Simulation summary

lanthanum yttrium aluminum oxide LaYAl2O6 (Imm2, #44), neutral vacant Al site, 40-atom simulation cell / vdW-DF-cx / total spin magnetic moment of the cell: 3 μ_B / max. atomic spin moment ms: 0.424 μ_B
(010) RbH2OF surface (Pnma, #62), 8.3 Å thick film / GGA-PBEsol / computed direct band gap: 5.190 eV
Sb4SiSe7S (R3m, #160) / TPSSh / median energy of optical transitions: 3.789 eV
In7N2PAs4 (Imm2, #44), neutral vacant As site (site 4 of 4), 28-atom simulation cell / HSE / computed electronic gap between occupied and empty levels: 0.000 eV